Calculated properties

amorphous InGaZnO4 quenched at 270 K/ps, In atom (neighbours O at 2.02, 2.12, 2.12, 2.20 and 2.43 Å; nearest metal In at 3.02 Å; 5.57 Å from the defect) at an O vacancy holding one H (charge 0; as H on metal; the missing O was bonded to 1 In, 1 Ga and 1 Zn; nearest metals Zn at 1.4 Å, Ga at 2.0 Å, In at 3.0 Å, In at 3.2 Å and Ga at 3.3 Å)
functional: DFT (r2SCAN)
remark: not checked against measurements; a learned potential made the glass; it may ionize in a larger cell; this method's Ga and In couplings were 30 to 70% too small in two measured radicals; the isotropic part lacks core polarization; this form is never the stable one in HSE06
isotropic ¹¹⁵In HFCC: 71.5 MHz
principal hyperfine parameter Aii of ¹¹⁵In (smallest in magnitude): 70.5 MHz
principal value of A(¹¹⁵In) with the second-largest magnitude: 70.7 MHz
¹¹⁵In A-tensor principal value (largest by absolute value): 73.4 MHz